Calculations on TaF5 on Ir(111) precovered with 0.25 ML O in fcc sites, (2×2) cell (molecular adsorbate, areal density 0.98 nm⁻²) with r2SCAN+rVV10 (remark: a bond of the surface opens) yield a closest bonding distance of adsorbate F to surface Ir of 2.09 angstrom, a closest bonding distance of adsorbate Ta to surface O of 1.88 angstrom and a largest change in Ta-F bond length on adsorption of 0.246 angstrom.